{"formula": "α-cristobalite SiO₂(101) surface with 4.9 Si-CH₃ groups per nm²", "case": "C atom (in CHF2; bonded to H and 2 F, and to C of the surface) of reacted CF2 (turned into CHF2 (with H from the slab, on C)), θ = 0.61 nm⁻²", "xc": "PBEsol ΔSCF on r2SCAN+rVV10 geometries", "remark": "not checked against measurements; other products may be lower", "XPS chemical shift of C 1s vs. C bonded to 2 F in CF₂(g) [eV]": -3.68}